First-principles data

| crystal | system | functional | remark | result |
|---|---|---|---|---|
| amorphous In-Ga oxide (In:Ga = 1:5) | O atom (bonded to 3 Ga at 1.89 to 1.91 Å) (the higher in coupling of 2 such), defect-free, quenched sample 1 | r²SCAN | such values missed their lab check; a learned potential made the glass | ¹⁷O QCC (C_Q) 5.99 MHz; asymmetry parameter η of the electric field gradient tensor 0.55 |
| amorphous InGaZnO4 | O atom (bonded to 1 In, 1 Ga and 2 Zn at 1.85 to 2.22 Å), defect-free, quenched sample 6 | r²SCAN | such values missed their lab check; a learned potential made the glass | ¹⁷O QCC (C_Q) 2.71 MHz; asymmetry parameter η of the electric field gradient tensor 0.64 |
| amorphous Ga2O3 | O atom (bonded to 3 Ga; 3.93 Å from the defect) at interstitial H (charge -1; as a hydroxyl; nearest metals Ga at 2.4 Å, Ga at 2.4 Å, Ga at 2.5 Å, Ga at 2.8 Å and Ga at 3.2 Å) | LAK on r²SCAN geometries | such values missed their lab check; a learned potential made the glass; metals trap two of the electrons, and in HSE06 such forms are almost never as stable as charge +1; includes a lasting rearrangement of the glass | ¹⁷O QCC (C_Q) 4.89 MHz |
| amorphous In-Ga-Zn oxide (In:Ga:Zn = 1:3:2) | O atom (bonded to 3 Ga; 3.86 Å from the defect) at interstitial H (charge -1; as H on metal; nearest metals In at 1.8 Å, Zn at 2.2 Å, Zn at 2.9 Å, Zn at 2.9 Å and Ga at 3.1 Å) | HSE06 on r²SCAN geometries | such values missed their lab check; a learned potential made the glass; usually not the lowest form at this charge; includes a lasting rearrangement of the glass | ¹⁷O QCC (C_Q) 5.03 MHz |
| In-Ga-Zn oxide (amorphous, 2:1:1 metal atomic ratio) | O atom (bonded to 1 In, 1 Ga and 2 Zn; to 1 In, 1 Ga and 1 Zn without the defect; 2.70 Å from the defect) at an O vacancy holding two H (charge 0; as two H on metals; the missing O was bonded to 3 In and 1 Zn; nearest metals In at 2.0 Å, In at 2.2 Å, In at 2.3 Å, Zn at 3.1 Å and Ga at 3.6 Å) | r²SCAN | such values missed their lab check; a learned potential made the glass; the sign means little, as η is near 1 | ¹⁷O QCC (C_Q) 2.69 MHz; asymmetry parameter η of the electric field gradient tensor 0.97 |
| In-Zn-O in the amorphous phase (In:Zn at. ratio 1:1) | O atom (bonded to 2 In and 2 Zn at 1.87 to 2.18 Å), defect-free, quenched sample 3 | LAK on r²SCAN geometries | such values missed their lab check; a learned potential made the glass | ¹⁷O QCC (C_Q) 1.75 MHz |
| amorphous In-Ga-Zn oxide (In:Ga:Zn = 3:1:1) | O atom (bonded to 1 In and 3 Zn; 2.67 Å from the defect) at an O vacancy holding two H (charge 0; as two H on metals; the missing O was bonded to 1 In and 3 Zn; nearest metals Zn at 1.9 Å, Zn at 2.1 Å, In at 2.1 Å, Zn at 2.8 Å and Zn at 3.3 Å) | r²SCAN | such values missed their lab check; a learned potential made the glass | ¹⁷O QCC (C_Q) 1.96 MHz; asymmetry parameter η of the electric field gradient tensor 0.28 |
| In-Zn-O in the amorphous phase (In:Zn at. ratio 2:1) | O atom (bonded to 2 In and 2 Zn at 1.97 to 2.30 Å), defect-free, quenched sample 1 | HSE06 on r²SCAN geometries | such values missed their lab check; a learned potential made the glass | ¹⁷O QCC (C_Q) 3.61 MHz |